{"compound": "2H-CuCoO2", "system": "temperature: 300", "method": "Boltzmann equation in r²SCAN+U", "r2SCAN+U direction-averaged lattice thermal conductivity κL at room temperature [W/m·K]": 123.7}